First-principles data

| formula | symmetry | case | functional | remark | specific surface energy [J/m2] |
|---|---|---|---|---|---|
| Bi4Cu3La3 | No. 220 | (211) facet | r²SCAN | may be polar | 0.93 |
| GeAs4Se8 | No. 216 | (210) facet | r2SCAN+rVV10 | - | 0.28 |
| PbZn6Nd2Ge2 | No. 38 | (131) facet | r²SCAN | - | 0.82 |
| Mo4BiLu7O24 | No. 3 | (013) facet | r2SCAN+U | - | 0.88 |
| NiSrH3 | No. 221 | (211) facet, spin-paired calculation | r²SCAN | - | 0.74 |
| Ir2ZnSe4 | No. 227 | (111) facet, terminated at a different atomic plane | r2SCAN+rVV10 | may be polar | 1.20 |
| Zr3Ca2C2O3 | No. 166 | (0001) facet | r²SCAN | - | 1.45 |
| FePrO4 | No. 36 | (150) facet | r²SCAN | perhaps lowered by a distortion | 1.28 |
| TiHfB4 | No. 191 | (0001) facet | r²SCAN | - | 4.13 |
| Ti2NaSbO6 | No. 146 | (01-12) facet | r²SCAN | may be polar | 1.19 |
| Bi2Pb5Te8 | No. 12 | (11-1) facet | r2SCAN+rVV10 | - | 0.32 |
| VTiSrTl5S8 | No. 4 | (001) facet | r2SCAN+rVV10 | - | 0.33 |